First-principles data

The reaction O-La(iPrCp)2* + H2O + H2O → O-La(iPrCp)(OH)* + iPrCpH + H2O (co-reactant's ligand exchange; following O-H* + La(iPrCp)3 → O-La(iPrCp)2* + iPrCpH; the grafted La is bonded to two O and two OH of the surface) on hydroxylated α-cristobalite SiO2(101) (single silanols, 4.9 OH/nm²) (1.63 nm² cell) was studied in r2SCAN+rVV10 (remark: not checked against measurements), where its E_coads of both molecules prior to reaction, negative for binding equals -1.72 eV, its overall reaction energy ΔE (isolated reactants → isolated products) equals 0.49 eV, its E(separated products) − E(separated reactants) at the best site found equals 0.43 eV, its reaction energy ΔEr before product desorption, referenced to the separated reactants equals -1.01 eV and its E_des, both gas-phase products equals 1.50 eV.